hexagonal Sc2Ni3Si [P6_3/mmc, no. 194] by DFT-PBE -> volume 13.9 Å³ per atom
rhombohedral Ba3Er4O9 [R32, no. 155] by DFT-PBE -> formation energy -3.21 eV per atom
orthorhombic Li7Rh [Pmna, no. 53], compare: mixture by DFT (LDA) -> volume in LDA 14.72 Å³ per atom, formation energy in LDA -0.023 eV per atom
tetragonal BaCu2SiO4 [I4/mcm, no. 140] by DFT-r2SCAN -> theoretical least direct gap 2.42 eV
rhombohedral PbS [R3m, no. 160] by DFT-r2SCAN -> theoretical band gap 2.20 eV; vs lab value: PbS (Fm-3m): band gap 0.41 eV (bulk)
hexagonal MoReC [P6_3mc, no. 186] by DFT-r2SCAN -> volume 11.9 Å³ per atom
tetragonal Li5BO4 [I4_1md, no. 109] by r²SCAN+rVV10 -> density 2.17 g/cm³, cohesive energy 4.77 eV/atom
cubic spinel CoFe2O4, double counting: fixed, kelvin: 600 by PBEsol+DMFT at 600 K with a fixed double counting, paramagnetic -> paramagnet's largest lasting local moment along one axis by DMFT 4.1 μB, largest instantaneous local moment along one axis by DMFT 4.20 μB
orthorhombic Ca2MnO3 [Immm, no. 71] by r²SCAN+U -> formation energy -2.83 eV per atom
zinc-blende GaP [F-43m] by DFT-HSE06 -> theoretical least direct gap 2.80 eV; vs lab value: smallest direct gap 2.78 eV (zincblende, 300 K)
orthorhombic RaAg2Cu2(CN)6 [Immm, no. 71] by DFT-r2SCAN -> magnetic moment 0.00 μB per atom
monoclinic BaSbP [P2_1/m, no. 11] by r²SCAN+rVV10 -> magnetic moment 0.00 μB per atom